Within PET-OMat-S (machine-learned potential), the (100) surface plane of ZrTiSi<sub>2</sub> [No. 31] (3.7 Å thick film) is found to have a surface energy of 1.85 J/m².
The (110) surface plane of RuTi [No. 221] (12.8 Å thick film) was studied in SevenNet-0 (machine-learned potential), where its surface energy equals 1.61 J/m².
Within PBEsol, the (100) surface plane of NiFe [No. 59] (6.3 Å thick film) is found to have a surface energy of 2.68 J/m².
Within PBE, the (110) surface plane of YVRu<sub>2</sub> [No. 123] (6.5 Å thick film) (remark: doubtful: it includes the strain energy of another functional's geometry) is found to have a surface energy of 1.50 J/m².
Within r2SCAN, the (010) surface plane of MnP-type palladium monosilicide [No. 62] (5.2 Å thick film) (remark: doubtful: it includes the strain energy of another functional's geometry) is found to have a surface energy of 1.41 J/m².
The (11-20) surface plane of cadmium metaarsenate [No. 162] (9.8 Å thick film) was studied in SevenNet-l3i5+D3(BJ) (machine-learned potential), where its surface energy equals 1.24 J/m².
Within PBEsol, the (010) surface plane of In<sub>2</sub>GaAsSb<sub>2</sub> [No. 44] (19.9 Å thick film) is found to have a surface energy of 0.47 J/m².
Within PBE+D3(BJ), the (101) surface plane of Na<sub>2</sub>Zn [No. 140] (4.5 Å thick film) (remark: doubtful: it includes the strain energy of another functional's geometry) is found to have a surface energy of 0.41 J/m².
Within PBE, the (101) surface of RuNiSi4 [P4/mmm] (12.8 Å film) is found to have a surface energy of 0.98 J/m².
Within PET-OMAD-S (machine-learned potential), the (100) surface plane of Pd<sub>2</sub>GeSi [No. 31] (7.0 Å thick film) is found to have a surface energy of 1.38 J/m².
The (110) surface plane of theta-alumina (5.7 Å thick film) was studied in PET-MAD-S 1.6 (machine-learned potential), where its surface energy equals 1.71 J/m². When Al2O3 (phase not stated) is measured, the mean surface energy is 0.905 J/m² (polycrystal).
The (11-20) surface plane of CdZnTe<sub>2</sub> [No. 156] (13.3 Å thick film) was studied in r2SCAN, where its surface energy equals 0.22 J/m².
Within MACE-MPA-0 (machine-learned potential), the (100) surface plane of Co<sub>2</sub>GeSi [No. 4] (4.5 Å thick film) is found to have a surface energy of 1.39 J/m².
The (010) surface plane of CdHg<sub>2</sub>Te<sub>3</sub> [No. 44] (6.9 Å thick film) was studied in r2SCAN (remark: doubtful: it includes the strain energy of another functional's geometry), where its surface energy equals 0.17 J/m².
Within SevenNet-l3i5 (machine-learned potential), the (010) surface plane of molybdenum nickel boride [No. 71] (4.5 Å thick film) is found to have a surface energy of 2.52 J/m².
The (110) surface plane of LiAg<sub>2</sub>Cd [No. 225] (9.1 Å thick film) was studied in PBE+D3(BJ) (remark: doubtful: it includes the strain energy of another functional's geometry), where its surface energy equals 1.19 J/m².
The (100) surface plane of LiCuO<sub>2</sub> [No. 12] (7.5 Å thick film) was studied in PBEsol, where its surface energy equals 0.25 J/m².
The (100) surface plane of Cd<sub>2</sub>Hg<sub>3</sub>SeTe<sub>4</sub> [No. 44] (6.8 Å thick film) was studied in MACE-MPA-0 (machine-learned potential), where its surface energy equals 0.13 J/m².
Within MACE-MPA-0 (machine-learned potential), the (10-10) surface plane of wurtzite indium antimonide [No. 186] (12.0 Å thick film) is found to have a surface energy of 0.37 J/m².
Within PET-MAD-S 1.6 (machine-learned potential), the (001) surface plane of RuNi<sub>2</sub>Si<sub>6</sub> [No. 71] (17.4 Å thick film) is found to have a surface energy of 1.69 J/m².
Within PET-OMat-S (machine-learned potential), the (010) surface plane of SnGeTe<sub>2</sub> [No. 8] (8.6 Å thick film) is found to have a surface energy of 0.19 J/m².
The (11-20) surface plane of PbSb2O6-type calcium metaantimonate [No. 162] (5.3 Å thick film) was studied in PBE, where its surface energy equals 1.00 J/m².
Within LDA, the (110) surface of zinc-blende InP [F-43m] (16.6 Å film) (remark: doubtful: it includes the strain energy of another functional's geometry) is found to have a surface energy of 0.82 J/m². In the lab, it shows a surface energy of 0.86 J/m² ((110) face, fracture surface energy).
The (001) surface of RuS2 [Pnnm] (19.8 Å film) was studied in r2SCAN, where its surface energy equals 1.58 J/m².